Computed values

Crystal  Case  Theory  Density of electronic states g(E) within roughly 0.4 eV on either side of the Fermi level [states/eV per atom]
WC-type RuB  vanadium incorporated on the Ru sublattice, 1 out of 18  HISS  0.206